Within r²SCAN+rVV10, a (10-10) slab in vacuum with 6 cation layers cleaved from bulk wurtzite AlN (space group P6_3mc) (3x2 cell, bare film, Sc-doped at 1 Al sites, cell area 92 Å², dopants in the 2nd cation layer) (remark: not checked against measurements) is found to have a mean effective coordination number of Sc of 3.9, a mean bond length of Sc of 2.059 Å, a mean Bader charge of Sc of 1.87 e and a mean change in the bond vectors far from the dopants of 0.00 Å.